At the r2SCAN level, Fe (R-3m) shows an absorptive part of the interband relative permittivity at 3 eV of 16 and an absorptive part of the interband relative permittivity at 5 eV of 5.7. At the r2SCAN level, CaGe2Rh4 (P4_2/mnm) shows an absorptive part of the interband relative permittivity at 3 eV of 14 and an absorptive part of the interband relative permittivity at 5 eV of 5.5. At the r2SCAN level, GePt4Sn (C2/c) shows an absorptive part of the interband relative permittivity at 3 eV of 12 and an absorptive part of the interband relative permittivity at 5 eV of 8.2. According to r2SCAN, BIr6Mn2 (Fm-3m) has an absorptive part of the interband relative permittivity at 3 eV of 20 and an absorptive part of the interband relative permittivity at 5 eV of 7.4.